Calculated properties

KNaMnH6 in No. 216 | LDA (VWN) (remark: doubtful: it includes the strain energy of another functional's geometry) | E_mix (ref. K2MnH6 and Na2MnH6, both Fm-3m) 15.66 meV atom⁻¹